{"formula": "AlF3 adsorbate on the Al/Rh-terminated RhAl(110) facet", "xc": "r2SCAN+rVV10//rev-vdW-DF2", "remark": "the same calculation in rev-vdW-DF2 missed its lab check on binding energies", "ΔG_ads (harmonic approximation, 200 °C, 10 Pa) [eV]": -1.01, "ΔG_ads (harmonic approximation, 300 °C, 10 Pa) [eV]": -0.76, "ΔG_ads (harmonic approximation, 400 °C, 10 Pa) [eV]": -0.51}
{"formula": "Cl-loss channel forming WH⁻ in DEA to gaseous WHCl", "xc": "CCSD(T)//ωB97X-D3(BJ)", "remark": "not checked against measurements", "thermodynamic energy threshold E_thr at 0 K [eV]": 3.28}
{"formula": "low-cristobalite SiO2 (101) facet terminated by single silanols at 4.9/nm²", "case": "Zr atom (bonded to 4 F, and to 2 O of the surface) of intact adsorbed ZrF4, at a coverage of 0.61/nm²", "xc": "r2SCAN+rVV10", "shortest Zr–F bond length [Å]": 1.89, "largest bonded Zr–F distance [Å]": 1.98, "smallest r(Zr–O) to a substrate atom [Å]": 2.40, "longest Zr–O(surf) bond length [Å]": 2.41, "height h above the top non-H atom of the adsorbate-free slab [Å]": 1.5}
{"formula": "amorphous SiBCN with 8% H (modelled as Si28B24N54C8H10)", "case": "one NH3 molecule, at one cell's bottleneck, in a ring of 4 Si, 5 B and 9 N atoms, centred 1.65 Å from the nearest atom of the undisturbed glass, closest contact N to H 1.84 Å", "xc": "transition-state theory on r2SCAN+rVV10", "remark": "not checked against measurements; the glass is a bond-switching model; may hold only below about 10^-8 Pa; for the intact gas, which may also react with the glass; a lower path may be missing; uncertain by an order of magnitude or more; a real film may be far more permeable", "decadic logarithm of the gas permeability coefficient in mol·m⁻¹·s⁻¹·Pa⁻¹ for that cell at infinite dilution and 25 °C": -19.1}
{"formula": "O in an interstitial site at the commensurate Al3Sc(111)/TaN(0001) interface, TaN in the WC-type structure with Ta termination", "case": "most stable interstitial site, one solute atom per 0.87 nm², matched at 1:4 surface cells, rotated by 0°, TaN strained by -1.6% and -1.6%", "xc": "r²SCAN", "remark": "not checked against measurements; an idealized interface, with no sites tried inside the TaN", "ΔE for moving the solute from an interstitial site in bulk Al3Sc to the segregation site (negative = downhill) [eV]": -0.21}
{"formula": "clean (111) surface of platinum", "case": "reaction [C2H3O2]* + MoCl5 → Cl* + [C2H3O2]MoCl4* at a full inhibitor layer of acetic acid (bound by AcOH → C2H3O2* + ½ H2; 7.2 per nm²), simulation cell cross-section 1.67 nm²", "xc": "optB88-vdW//r2SCAN+rVV10", "remark": "not checked against measurements; an unconfirmed saddle; the adsorbed precursor is ionized, so this holds only at about one per cell", "activation barrier from the adsorbed state [eV]": 2.67}
{"formula": "the gas-phase reaction Ru(iPr-amd)2(CO)2 + H2 → RuH(iPr-amd)(CO)2 + HiPr-amd", "case": "iPr-amd: N,N'-diisopropylacetamidinato", "xc": "r2SCAN-D4//PBE0-D3(BJ)", "remark": "not checked against measurements; oxidative addition wasn't searched", "single-step enthalpy of the transition state relative to separated reactants at 298 K [kJ mol⁻¹]": 112.5}
{"formula": "the gas-phase reaction SbMe2(nPr) → SbMe2 + nPr", "xc": "a collision-limit estimate on r2SCAN-D4//PBE0-D3(BJ)", "remark": "not checked against measurements", "log10 k_∞ (s⁻¹), upper bound, 200 °C": -4.0, "log10 k_∞ (s⁻¹), upper bound, 300 °C": 0.1, "log10 k_∞ (s⁻¹), upper bound, 400 °C": 3.0}